DFT results

At the r²SCAN level, a neutral In-on-Sb antisite (In_Sb) (site 3 of 4) in ordered InAs0.2Sb0.8 [Cm] (30-atom cell, from the pure elements) (remark: doubtful) shows a formation energy E_f of 1.51 eV.

At the SevenNet-0 (machine-learned potential) level, AuInZr [P63/mmc] shows a ΔH_f of -0.42 eV/atom.

At the r²SCAN+rVV10 level, Fe2MoV5 [I4/mmm] shows a density of states N(E) averaged over approximately E_F ± 0.4 eV of 0.648 states/eV per atom.

At the r²SCAN+D3(BJ) level, an atomically thin sheet of BrFeO3Sr2 [P4/nmm] (2 layers) (remark: doubtful) shows an E_vac − E_F of 4.96 eV.

According to HSE03, a (010) slab of NbRh [P21/m] (11.4 Å film) has a density of states N(E) averaged over approximately E_F ± 0.2 eV of 0.816 states/eV per atom.

At the HSE06 level, a (010) thin film of GeIn5 (about 8 Å thick, with Ga for the outermost In) (remark: doubtful) shows a density of states N(E) averaged over approximately E_F ± 0.2 eV of 0.361 states/eV per atom.

At the r²SCAN level, a neutral C vacancy (5-fold site) in RbC [Pnma] (32-atom cell, Rb-rich) shows a formation energy E_f of 3.81 eV.

At the HISS+SOC level, the (001) surface of La2CrO6 [C2/c] (4.0 Å film) shows a VBM depth below vacuum of 6.84 eV.

According to vdW-DF3-opt2, the (11-20) surface of LaYZn2In2 [P-3m1] (4.6 Å film) has an E_vac − E_F of 3.98 eV.

At the r²SCAN level, N2Y3 [R-3m] shows a density of states N(E) averaged over approximately E_F ± 0.4 eV of 0.580 states/eV per atom.

According to r²SCAN+SOC, Mg incorporated on the Sb sublattice (Mg_Sb) in AuBaSbSe3 [P21/m] (1 in 4) has a density of states N(E) averaged over approximately E_F ± 0.4 eV of 0.057 states/eV per atom.

At the PBEsol level, a neutral vacancy on the Se sublattice (V_Se) (site 7 of 7) in a sheet of Hf2Se7TeTi2 (36-atom cell) shows a density of states N(E) averaged over approximately E_F ± 0.4 eV of 0.388 states/eV per atom.

According to r²SCAN+SOC, Au5Cu3 [P4/mmm] (remark: doubtful: it includes the strain energy of another functional's geometry) has a ΔH_f of -0.06 eV/atom.

At the HSE06 level, a (110) slab of FePt2W [P4/mmm] (5.8 Å film) shows a density of states N(E) averaged over approximately E_F ± 0.2 eV of 0.393 states/eV per atom, a spin polarisation in the vicinity of the Fermi level of -21.71 % and a maximum spin magnetic moment on a single atom of 3.556 Bohr magnetons.

According to r²SCAN+rVV10, the (100) surface of Rb2CrCl4 [I4/mmm] (5.0 Å film) has a VBM depth below vacuum of 4.28 eV.

At the rVV10 level, a neutral Li interstitial in V3O7 [Pmmn] (40-atom cell) shows a largest host-atom relaxation distance of 0.343 Å.